DFT results

aqueous-phase attack of the H₂PO₄⁻ ion that cleaves the Si–N bond of Si(NH₂)(OH)₂-NH₂ (a cluster representing silicon nitride), 3 additional explicit H₂O, etchant at 1 mol L⁻¹, associative reaction path | ωB97M-V/SMD//B3LYP-D4 (remark: this method missed its lab check) | G(product complex) − G(separated reactants) at 25 °C: -69.9 kJ mol⁻¹
the aqueous cleavage of the Ge-Ge bond of Ge(GeH3)3-GeH3 (a cluster model of germanium) by water (helped by H3PO4), 3 further explicit waters, etchant at 1 mol/L, direct path with no adduct | ωB97M-V/C-PCM//B3LYP-D4 (remark: this method missed its lab check; a structure keeps a stray imaginary mode) | G(product complex) − G(separated reactants) at 25 °C: 85.0 kJ mol⁻¹
Si–O bond breaking in Si(OH)₃-OAl(OH)₂(H₂O) (a cluster representing aluminum silicate) via H₃O⁺-assisted hydrolysis in water, 3 additional explicit H₂O, etchant at 1 mol L⁻¹, associative reaction path | ωB97M-V/C-PCM//B3LYP-D4 (remark: this method missed its lab check; includes the metal's uptake of water; the metal may hold too few waters; forms with a further bridge, which can be much lower, were left out) | G(product complex) − G(separated reactants) at 25 °C: -5.5 kJ mol⁻¹
water attack on a SiF₃-CH₂SiH₃ cluster representing SiC or SiCO with Si–C bond rupture in aqueous medium, in neat water with 3 additional explicit waters, associative route | ωB97M-V/SMD//B3LYP-D4 (remark: this method missed its lab check) | G(product complex) − G(separated reactants) at 25 °C: -57.0 kJ mol⁻¹
wet-chemical Si-Ge bond oxidation in SiGe (SiH(OH)₂-GeH₃ cluster) by aqueous H₂O₂ containing HCl, stepwise oxidation by 1 molar preassociated etchant with 3 added explicit waters | ωB97M-V/SMD//B3LYP-D4 (remark: this method missed its lab check) | G(product complex) − G(separated reactants) at 25 °C: -471.4 kJ mol⁻¹
the aqueous cleavage of the Si-H bond of SiH(NH2)2-H (a cluster model of hydrogen-rich nitride or polysilazane) by HF, 3 further explicit waters, etchant at 1 mol/L, associative path | r²SCAN-D4/SMD//B3LYP-D4 (remark: this method missed its lab check) | G(product complex) − G(separated reactants) at 25 °C: -163.0 kJ mol⁻¹
the aqueous cleavage of the Hf-O bond of Hf(OSiH3)2(OH)-OSiH3 (a cluster model of a silicate of Hf) by HF, 3 further explicit waters, etchant at 1 mol/L, a path on which the metal first binds the new group | r²SCAN-D4/SMD//B3LYP-D4 (remark: this method missed its lab check; includes the metal's uptake of water; the metal may hold too few waters; forms with a further bridge, which can be much lower, were left out) | G(product complex) − G(separated reactants) at 25 °C: -65.4 kJ mol⁻¹
the aqueous cleavage of the Mo-O bond of MoO2(OH)-OMoO2OH (a cluster model of MoO3) by H2SO4, 3 further explicit waters, etchant at 1 mol/L, its parts already together, a path on which the metal first binds the new group | ωB97M-V/SMD//B3LYP-D4 (remark: this method missed its lab check; includes the metal's uptake of water; the metal may hold too few waters; forms with a further bridge, which can be much lower, were left out) | G(product complex) − G(separated reactants) at 25 °C: 15.6 kJ mol⁻¹
wet-chemical Ge-Si bond oxidation in SiGe (Ge(SiH₃)₃-SiH₃ cluster) by aqueous H₂O₂ containing NH₃, stepwise oxidation by 1 molar preassociated etchant with 3 added explicit waters | PBE0-D3(BJ)/SMD//B3LYP-D4 (remark: this method missed its lab check) | G(product complex) − G(separated reactants) at 25 °C: -356.6 kJ mol⁻¹
Al-As bond breaking by acid hydrolysis (H₃O⁺, aqueous) in the AlCl₂(H₂O)-AsH₂ cluster model of AlAs, extra explicit H2O: 3, etchant: 1 mol/L, reaction type: hydrolysis | ωB97M-V/SMD//B3LYP-D4 (remark: this method missed its lab check; includes the metal's uptake of water; the metal may hold too few waters) | G(product complex) − G(separated reactants) at 25 °C: -91.5 kJ mol⁻¹
H₃PO₄-induced splitting of Si(OH)₂F-OSi(OH)₃ (SiO₂ model cluster) at its Si–O bond under aqueous conditions, no additional explicit H2O molecules, 1 mol/L etchant, associative route | PBE0-D3(BJ)/SMD//B3LYP-D4 (remark: this method missed its lab check) | G(product complex) − G(separated reactants) at 25 °C: 10.7 kJ mol⁻¹
OH⁻-mediated Si–Ge bond scission in the SiGe model cluster SiH₂(GeH₃)-GeH₃ in water, 2 additional explicit H₂O, etchant at 1 mol L⁻¹, associative reaction path | ωB97M-V/SMD//B3LYP-D4 (remark: this method missed its lab check) | G(product complex) − G(separated reactants) at 25 °C: -64.2 kJ mol⁻¹
aqueous reaction of H₃PO₄ with Si(NH₂)₂(OH)–NHSiH₃ (a molecular model of silicon nitride) to cleave the Si–N linkage, 6 additional explicit H₂O, etchant at 1 mol L⁻¹, associative reaction path | ωB97M-V/SMD//B3LYP-D4 (remark: this method missed its lab check) | G(product complex) − G(separated reactants) at 25 °C: -94.9 kJ mol⁻¹
aqueous cleavage of the Si-N bond of Si(OSi(OH)3)(OH)2-NHSiH3 (a cluster model of nitride with silica on it) by HO2⁻ (keeping its O-O bond), 3 additional explicit H₂O, etchant at 1 mol L⁻¹, associative reaction path | LC-ωPBE-D3(BJ)/SMD//B3LYP-D4 (remark: this method missed its lab check) | G(product complex) − G(separated reactants) at 25 °C: -27.5 kJ mol⁻¹
OH⁻-mediated Si–Ge bond scission in the SiGe model cluster Si(GeH₃)(OH)₂-GeH₃ in water, 6 additional explicit H₂O, etchant at 1 mol L⁻¹, associative reaction path | r²SCAN-D4/SMD//B3LYP-D4 (remark: this method missed its lab check) | G(product complex) − G(separated reactants) at 25 °C: -111.6 kJ mol⁻¹
H₃PO₄-induced splitting of Ti(OH)₃-OTi(OH)₃ (TiO₂ model cluster) at its Ti–O bond under aqueous conditions, no added explicit waters, c(etchant) = 1 mol dm⁻³, path starting with coordination of the new group to the metal | LC-ωPBE-D3(BJ)/SMD//B3LYP-D4 (remark: this method missed its lab check; includes the metal's uptake of water; the metal may hold too few waters; forms with a further bridge, which can be much lower, were left out) | G(product complex) − G(separated reactants) at 25 °C: -10.4 kJ mol⁻¹